Calculations on TaVMoO8 (Cm) (ε_[001] = -2%, uniaxial) with r2SCAN yield a maximum first-shell V–neighbour separation r_max of 1.696 angstrom and an average lateral strain of 0.475 %.
With r2SCAN, we obtain for Hf2TiVO8 (Cm) ((100) in-plane biaxial strain of +1%) a maximum first-shell V–neighbour separation r_max of 2.174 angstrom and a strain along the (100) plane normal of -0.891 %.
With PBE, we obtain for TaVN2 (Imm2) (ε_[010] = -1.5%, uniaxial) a maximum first-shell V–neighbour separation r_max of 2.208 angstrom and an average lateral strain of 0.262 %.
Calculations on VSnS4 (P2/m) ((100) in-plane biaxial strain of +1.5%) with PBE+D3(BJ) (remark: not the ground state) yield a maximum first-shell V–neighbour separation r_max of 2.404 angstrom and a strain along the (100) plane normal of -1.422 %.
Calculations on MgSc2V2Cd (Cmmm) (+0.8% biaxial strain in the (001) plane) with PBEsol yield a maximum first-shell V–neighbour separation r_max of 2.880 angstrom and a strain along the (001) plane normal of -0.963 %.
Calculations on AgBiV4O12 (P-1) (ε_[010] = +1.5%, uniaxial) with PBE yield a maximum first-shell V–neighbour separation r_max of 2.015 angstrom and an average lateral strain of -0.545 %.
With PBE, we obtain for VNbO4 (Cmmm) ((100) in-plane biaxial strain of -2%) a maximum first-shell V–neighbour separation r_max of 1.980 angstrom and a strain along the (100) plane normal of 0.701 %.
With PBE+D3(BJ), we obtain for GaVTe4 (P2/m) (ε_[001] = -0.5%, uniaxial) a maximum first-shell V–neighbour separation r_max of 2.715 angstrom.
Calculations on TaVSe5 (Pm) ((001) in-plane biaxial strain of +1%) with PBE+D3(BJ) yield a maximum first-shell V–neighbour separation r_max of 2.347 angstrom and a strain along the (001) plane normal of -0.237 %.
With r2SCAN, we obtain for alpha-V2O5 (Pmmn) ((001) in-plane biaxial strain of -2.4%) a maximum first-shell V–neighbour separation r_max of 2.014 angstrom and a strain along the (001) plane normal of 5.537 %.
Calculations on Ti3VO8 (Cm) (-1% biaxial strain in the (001) plane) with PBE yield a maximum first-shell V–neighbour separation r_max of 1.665 angstrom and a strain along the (001) plane normal of 0.950 %.
With r2SCAN, we obtain for Ta2NbVO10 (Pm) ((100) in-plane biaxial strain of +2%) a maximum first-shell V–neighbour separation r_max of 2.098 angstrom and a strain along the (100) plane normal of -1.137 %.
Calculations on WVO4 (P2/m) (ε_[001] = -0.75%, uniaxial) with PBE yield a maximum first-shell V–neighbour separation r_max of 1.996 angstrom and an average lateral strain of 0.263 %.
With r2SCAN, we obtain for TaVO5 (P21/m) (P = 4.5 GPa) a maximum first-shell V–neighbour separation r_max of 1.982 angstrom and a ΔV/V_0 of -2.520 %.
With r2SCAN, we obtain for TiVGa5 (Pmc21) a maximum first-shell V–neighbour separation r_max of 2.755 angstrom.
Calculations on HfTiV2O8 (Cmm2) with PBE yield a maximum first-shell V–neighbour separation r_max of 2.118 angstrom.
With PBE+D3(BJ), we obtain for SbVBr8 (P2) ((010) in-plane biaxial strain of -1.5%) a maximum first-shell V–neighbour separation r_max of 2.609 angstrom and a strain along the (010) plane normal of 1.229 %.
Calculations on Ta2TiVC4 (C2/m) (+1% uniaxial strain along [010]) with PBEsol yield a maximum first-shell V–neighbour separation r_max of 2.138 angstrom and an average lateral strain of -0.230 %.
Calculations on Nb3VO8 (P2/m) (-4.5% biaxial strain in the (001) plane) with PBE yield a maximum first-shell V–neighbour separation r_max of 1.984 angstrom and a strain along the (001) plane normal of 4.909 %.
Calculations on Ta2Nb2VN5 (Imm2) with PBEsol yield a maximum first-shell V–neighbour separation r_max of 2.197 angstrom.
With PBE, we obtain for orthorhombic PVO4 (Cmcm) (remark: not the ground state) a maximum first-shell V–neighbour separation r_max of 2.111 angstrom.
With PBEsol, we obtain for ordered VSn0.5Ge0.5 (Pmmm) a maximum first-shell V–neighbour separation r_max of 3.047 angstrom.
Calculations on HfV3Si4 (Pmm2) (+1% biaxial strain in the (100) plane) with PBE yield a maximum first-shell V–neighbour separation r_max of 3.102 angstrom and a strain along the (100) plane normal of -1.889 %.
With PBE+D3(BJ), we obtain for VW2NbS8 (Pmm2) (-1% uniaxial strain along [100]) a maximum first-shell V–neighbour separation r_max of 2.365 angstrom and an average lateral strain of 0.173 %.
Calculations on VPtNi (Imm2) (+1% uniaxial strain along [100]) with PBEsol yield a maximum first-shell V–neighbour separation r_max of 2.721 angstrom and an average lateral strain of -0.307 %.
Calculations on Ti3VSi4 (Pmmm) ((010) in-plane biaxial strain of +1.5%) with PBE yield a maximum first-shell V–neighbour separation r_max of 2.815 angstrom and a strain along the (010) plane normal of -1.940 %.
With r2SCAN, we obtain for HgV2P4O14 (P-1) (-2% biaxial strain in the (010) plane) a maximum first-shell V–neighbour separation r_max of 2.067 angstrom.
With PBEsol, we obtain for MoPt2-type VNi2 (ε_[100] = +3%, uniaxial) a maximum first-shell V–neighbour separation r_max of 2.572 angstrom and an average lateral strain of -1.040 %.
Calculations on InVSe4 (Pmn21) ((001) in-plane biaxial strain of +0.8%) with PBE+D3(BJ) yield a maximum first-shell V–neighbour separation r_max of 2.542 angstrom and a strain along the (001) plane normal of -0.755 %.
With r2SCAN, we obtain for ZrVP (Pnma) a maximum first-shell V–neighbour separation r_max of 2.602 angstrom.
Calculations on WMo2VS8 (Pmm2) (+1.5% biaxial strain in the (001) plane) with PBE+D3(BJ) yield a maximum first-shell V–neighbour separation r_max of 2.351 angstrom and a strain along the (001) plane normal of -0.416 %.
With LDA, we obtain for Ta3VO10 (Pm) (P = 12 GPa) a maximum first-shell V–neighbour separation r_max of 1.892 angstrom and a ΔV/V_0 of -9.642 %.